{"formula": "Y₃RuRh₂", "sg": "Cmmm, orthorhombic", "xc": "r²SCAN", "B_0 [GPa]": 118}
{"formula": "Co₂IrAl₄", "sg": "R-3m, rhombohedral", "xc": "r²SCAN", "nearest-neighbour Co–Al distance [angstrom]": 2.40, "nearest-neighbour Ir–Al distance [angstrom]": 2.55}
{"formula": "Pd₃TlH", "sg": "Pm-3m, cubic", "xc": "r²SCAN", "DOS at E_F with SOC [per eV per atom]": 0.09}
{"formula": "AgCu₃Cr₄O₁₂", "sg": "Im-3, cubic", "xc": "r²SCAN+U", "DOS at the Fermi level [per eV per atom]": 0.35}
{"formula": "CuMnFeTe3", "sg": "P21/m", "xc": "r²SCAN+rVV10", "normalized volume derivative of the magnetic moment, (V/M)(dM/dV)": 0.25, "bulk modulus (K) [GPa]": 23.5}
{"formula": "C14H21NO", "sg": "P21", "xc": "r²SCAN+rVV10", "m_e* (DOS) [m_0]": 23, "300 K effective density of conduction-band states N_C [cm^-3]": 2.7e+21, "energy offset of the second conduction band from the first [eV]": 0.00, "effective mass of holes [m_0]": 24, "m*_DOS,h [m_0]": 17, "N_v at 300 K [cm^-3]": 1.8e+21}
{"formula": "KNiPO₄ (potassium nickel phosphate)", "sg": "Pna2₁, orthorhombic", "xc": "r²SCAN+U", "nearest-neighbour P–O distance [angstrom]": 1.53, "nearest-neighbour Ni–O distance [angstrom]": 1.98, "nearest-neighbour K–O distance [angstrom]": 2.62}
{"formula": "Sr2NiB10", "sg": "Pbam", "xc": "r²SCAN", "resistivity × MFP, worst axis [×10⁻¹⁶ Ω m²]": 167}
{"formula": "ScInVCl6", "sg": "P-31c", "xc": "r²SCAN+U+rVV10", "E_f [eV/atom]": -1.8}
{"formula": "La5ZnAl4", "sg": "P4/mmm", "xc": "r²SCAN", "reflection dip wavelength λ_dip [nm]": 600, "reflectivity at the dip [%]": 56}
{"formula": "Sr₂Au₃Ga₄Si₂", "sg": "Cmmm, orthorhombic", "xc": "r²SCAN", "plasma energy ħω_p [eV]": 5.07, "Fermi-surface rms average of v_F [×10⁵ m/s]": 7.98, "ρ_0 × λ [×10⁻¹⁶ Ω m²]": 15.9, "minimum plasma frequency [eV]": 3.27, "highest plasma frequency ω_p in any direction [eV]": 6.00, "ρλ product along the best axis [×10⁻¹⁶ Ω m²]": 11.6}
{"formula": "C10H10BrNS", "sg": "P-1", "xc": "r²SCAN+rVV10", "B_0 [GPa]": 12}
{"formula": "CsCl-type NiGa", "xc": "r²SCAN", "E_f [eV/atom]": -0.4, "observed": "formation enthalpy -91 kJ/mol (B2)"}
{"formula": "Ba₂MgAsP", "sg": "Cmc2₁, orthorhombic", "xc": "r²SCAN+rVV10", "m_h* (∥ a) [m_0]": 0.34, "effective hole mass parallel to b [m_0]": 1.4, "effective hole mass along the crystallographic c axis [m_0]": 1.4}
{"formula": "Tl₄OF₂", "sg": "I-42m, tetragonal", "xc": "r²SCAN+rVV10", "valence-band separation E_v1 − E_v2 [eV]": 0.93}
{"formula": "Rh2AuIn", "sg": "Fm-3m", "xc": "r²SCAN", "CIELAB lightness L*": 80, "CIELAB a*": 1, "CIELAB b* (+ yellow, − blue)": 4, "CIELAB chroma C*": 4}
{"formula": "Hf₄Zn₂CN", "sg": "P-3m1, trigonal", "xc": "r²SCAN", "interband part of Im ε(ω) at a photon energy of 0.5 eV": 26, "interband part of Im ε(ω) at a photon energy of 0.75 eV": 27, "interband part of Im ε(ω) at a photon energy of 1 eV": 28, "interband part of Im ε(ω) at a photon energy of 1.25 eV": 24, "interband part of Im ε(ω) at a photon energy of 1.5 eV": 18, "interband part of Im ε(ω) at a photon energy of 2 eV": 16}
{"formula": "SrCaZn₂Ge₂", "sg": "P-3m1, trigonal", "xc": "r²SCAN", "plasma energy ħω_p [eV]": 1.22, "Fermi-surface rms average of v_F [×10⁵ m/s]": 3.33, "ρ_0 × λ [×10⁻¹⁶ Ω m²]": 137, "minimum plasma frequency [eV]": 0.82, "highest plasma frequency ω_p in any direction [eV]": 1.38, "ρλ product along the best axis [×10⁻¹⁶ Ω m²]": 121}
{"formula": "Sr₃Ni₄Si₄", "sg": "Immm, orthorhombic", "xc": "r²SCAN", "Sr 4d projected DOS at the Fermi level (states/eV per Sr atom)": 0.35, "Ni 3d projected DOS at the Fermi level (states/eV per Ni atom)": 0.56, "Si 3p projected DOS at the Fermi level (states/eV per Si atom)": 0.51}
{"formula": "Ca₄MgIn₃", "sg": "R-3m, rhombohedral", "xc": "r²SCAN", "principal EFG component V_zz at the Mg site [×10²¹ V/m²]": -0.12, "quadrupole asymmetry parameter for magnesium": 0.00, "absolute value of the nuclear quadrupole coupling constant of magnesium [MHz]": 0.573, "highest pure quadrupole resonance frequency of magnesium [MHz]": 0.172}
{"formula": "K3Nd2ErO6", "sg": "C2/m", "xc": "r²SCAN", "remark": "4f levels left out", "energy above the convex hull [meV atom⁻¹]": 9, "density [g/cm³]": 5.44}
{"formula": "Pd₅Si", "sg": "C2/m, monoclinic", "xc": "r²SCAN", "computed E_gap [eV]": 0.0}
{"formula": "Y₆Ge₂SiSe₃", "sg": "C2/m, monoclinic", "xc": "r²SCAN+rVV10", "V/N [Å³/atom]": 25}
{"formula": "Cs₂MnI₄", "sg": "P2₁/m, monoclinic", "xc": "r²SCAN+U+rVV10", "nearest-neighbour Mn–I distance [angstrom]": 2.69, "nearest-neighbour Cs–I distance [angstrom]": 3.78}
{"formula": "SrCaN", "sg": "R3m, rhombohedral", "xc": "r²SCAN+rVV10", "plasma energy ħω_p [eV]": 2.72, "Fermi-surface rms average of v_F [×10⁵ m/s]": 5.20, "ρ_0 × λ [×10⁻¹⁶ Ω m²]": 34.5, "minimum plasma frequency [eV]": 0.94, "highest plasma frequency ω_p in any direction [eV]": 3.27, "ρλ product along the best axis [×10⁻¹⁶ Ω m²]": 23.9}
{"formula": "Co3Zn5", "sg": "Fmmm", "xc": "r²SCAN", "resistivity × MFP, worst axis [×10⁻¹⁶ Ω m²]": 28.7}
{"formula": "YNiNpO₆", "sg": "P-31c, trigonal", "xc": "r²SCAN+U", "computed minimum direct band gap [eV]": 0.92, "computed E_g (with SOC) [eV]": 0.70}
{"formula": "La₃Co₃Sn", "sg": "P6₃/m, hexagonal", "xc": "r²SCAN", "La-site μ_spin magnitude (incl. SOC) [Bohr magnetons]": 0.17, "Co-site μ_spin magnitude (incl. SOC) [Bohr magnetons]": 1.59}
{"formula": "LiCa₂LaTe₄", "sg": "P2/m, monoclinic", "xc": "r²SCAN + spin-orbit coupling", "valence-band spin splitting [meV]": 0.00, "linear spin-splitting coefficient for holes [eV Å]": 0.00, "energy separation of the spin-split conduction bands [meV]": 0.00, "conduction-band spin-splitting coefficient α [eV Å]": 0.00}
{"formula": "SnP₁₅", "sg": "P-1, triclinic", "xc": "r²SCAN+rVV10", "C44 [GPa]": 14.4, "C55 [GPa]": 15.4, "C66 [GPa]": 16.4, "C14 [GPa]": -1.9, "C15 [GPa]": -5.3, "C16 [GPa]": 1.1}
{"formula": "Co₃Ga₂Al", "sg": "P4/mmm, tetragonal", "xc": "r²SCAN", "principal EFG component V_zz at the Ga site [×10²¹ V/m²]": 0.12, "quadrupole asymmetry parameter for gallium": 0.00, "absolute value of the nuclear quadrupole coupling constant of gallium [MHz]": 0.491, "highest pure quadrupole resonance frequency of gallium [MHz]": 0.245, "principal EFG component V_zz at the Al site [×10²¹ V/m²]": 0.58, "quadrupole asymmetry parameter for aluminum": 0.00}
{"formula": "Ta₂CN", "sg": "P4/mmm, tetragonal", "xc": "r²SCAN", "CIELAB lightness L*": 94, "CIELAB a*": -3, "CIELAB b* (+ yellow, − blue)": 11, "CIELAB chroma C*": 11}